Simulation summary

- Al self-diffusion along the coincidence interface of Al(111) with N-terminated TiN(111), matched at 13:12 surface cells, rotated by 16.1°, TiN strained by -1.7% and -1.7%: RPBE (remark: the same calculation in r2SCAN missed its lab check; an idealized interface; may depend on the cell's width; the clean interface may be only metastable) E$_{m}$^SIA along [-101] for Al 0.14 eV, E$_{m}$^SIA along [1-21] for Al 0.14 eV